| Crystal | System | Method | Remark | Vertical charge-transition level from +1 to 0, measured from the m-HfO$_2$ valence-band maximum [eV] | E$_{rel}$ (q: +1 → 0, after the vertical transition) [eV] | Total mass-weighted displacement, +1/0 [amu^½ Å] |
|---|---|---|---|---|---|---|
| Sc on Hf's site near the interface of monoclinic HfO2(001) on amorphous SiO2 | in monoclinic HfO$_2$, 1.1 Å from interface 2, at a 7-O coordinated site | HSE | one site in one model; a metastable level; involves a charge at which the stack's own anions bond to each other; this method missed its lab check; includes rebonding | 5.73 | 4.45 | 5.6 |